Calculated properties

revTPSS predicts that IrO2 [P42/mnm] (-1% uniaxial strain along [100]) has a DOS within ~0.2 eV of E$_F$ of 0.499 states/eV per atom, an energy difference ΔE with respect to the unstrained lattice of 0.305 meV atom⁻¹ and an axial stress under uniaxial loading (tensile positive) of -0.803 GPa.

PBEsol gives Sn$_4$SiGe$_3$ [Pmm2] (+4.5% shear strain between [001] and [100]) a lowest Γ-point phonon frequency excluding acoustic modes (imaginary reported as negative) of 29.46 cm⁻¹.

PBEsol predicts that NbRu5Si4 [P4/mmm] has a DOS within ~0.2 eV of E$_F$ of 0.389 states/eV per atom.

vdW-DF3-opt2 gives PdPtY$_2$ [Fm$\bar{3}$m] a volume of 20.9 A^3/atom.

LDA predicts that PdRh [P$\bar{6}$m2] (on the lattice of PtPd) has a net spin moment of 0.00 μ_B/atom.

r2SCAN+D3(BJ) predicts that beta-GaS [P6$_3$/mmc] (+3% uniaxial strain along [11-20], other dimensions held) has a lowest Γ-point phonon frequency excluding acoustic modes (imaginary reported as negative) of 18.31 cm⁻¹.

optB86b-vdW gives In2ScAlO6 [R-3] (remark: doubtful: it includes the strain energy of another functional's geometry) an enthalpy of formation of -2.56 eV/atom.

MACE-MPA-0+D3(BJ) (machine-learned potential) predicts that Sc$_2$Sr$_2$Si$_2$PN$_5$ [P1] has a bulk modulus K of 92 GPa.

r2SCAN predicts that Sn$_5$Ge$_4$Si [Imm2] has a maximum first-shell bond length around tin of 2.778 angstrom.

PBEsol predicts that GaV$_4$C$_2$As [P$\bar{6}$m2] has an enthalpy of formation of -0.61 eV/atom.

DSH+SOC gives KGeTaO5 [C2/c] a theoretical lowest direct band-gap energy E$_{dir}$ of 6.610 eV.

HISS predicts that Zn$_3$BeS$_2$Se$_2$ [Pm] has a bulk modulus K of 76 GPa.